First-principles data

Task: estimate the a model fitted to full electron-phonon transport (PBEsol, on bands fitted to HSE06's, with spin-orbit coupling) result for AgMg2InTe4 [I-42m].
Answer: peak power factor with electrons 7.2 μW/(cm K²)

Q: What does a model fitted to full electron-phonon transport (PBEsol, on bands fitted to HSE06's, with spin-orbit coupling) give for Ag₂HgS₃SeSi [Cm]?
A: The peak power factor with electrons is 5.4 μW/(cm K²).

Task: estimate the a model fitted to full electron-phonon transport (PBEsol, on bands fitted to HSE06's, with spin-orbit coupling) result for ordered Mg₀.₂₅Zn₀.₇₅Te [I4̄2m].
Answer: peak power factor with electrons 7 μW/(cm K²)